DFT results

MAX-phase Ti2GaC, O_C center, 1/8 substitution by DFT-PBEsol => near-Fermi-level density of states (DOS, window half-width ≈ 0.4 eV) 0.378 states/eV per atom
Sr2B4SnPbS12 in P-1 by BEEF-vdW => calculated bandgap 0.6 eV
Sc-Pt-Pd compound Sc2PtPd in #123 by r2SCAN-L => near-Fermi-level density of states (DOS, window half-width ≈ 0.4 eV) 0.665 states/eV per atom
strontium cobalt copper phosphide Sr2CoCuP2 in #187 by DFT-PBEsol => formation energy -0.8 eV per atom
calcium magnesium scandium oxide CaMgSc4O8 in #160, Ba_Ca center, 1/4 substitution by r2SCAN0 => calculated largest gap near EF 6.354 eV, calculated gap between the highest occupied and lowest unoccupied levels 6.354 eV
hafnium titanium bismuth antimonide Hf2Ti2BiSb in #107, Ga_Sb center, 1/5 substitution by PET-OMat-S (machine-learned potential) => substitutional energy 0.0 eV
zirconium vanadium telluride ZrV2Te6, atomically thin sheet by DFT-r2SCAN => work function φ 5.3 eV
Zr-Pd-Zn compound Zr3PdZn8 in #8, neutral Vac_Zr center (next to 3 Pd, 12 Zn and 1 Zr), 36-atom cell, μi = μi(pure element) by PET-OMAD-S (machine-learned potential) => defect formation energy 2.3 eV
iron silicide Fe6Si in #166, Ru_Fe center (next to 8 Fe), 1/24 substitution by r2SCAN+rVV10 (remark: doubtful: it includes the strain energy of another functional's geometry) => substitutional energy 0.4 eV
beta-TeO3, Ta_Te center, dopant: Ta, 25% by DFT-PBEsol => total magnetic moment per cell 0.973 Bohr magnetons, maximum spin magnetic moment on a single atom 0.124 Bohr magnetons
Hg2Zn5Cd3S2Te8 in #1 by optB88-vdW (remark: doubtful: it includes the strain energy of another functional's geometry) => enthalpy of mixing ΔH_mix from the I-4 end members HgZn4STe4 and HgCd4STe4 1.165 meV atom⁻¹
lithium osmium chloride Li2OsCl6 in #148, atomically thin sheet, 1 layer thick by r2SCAN+rVV10 (remark: doubtful: the run may have ended in a false, metastable or unconverged electronic or spin state) => near-Fermi-level density of states (DOS, window half-width ≈ 0.2 eV) 0.503 states/eV per atom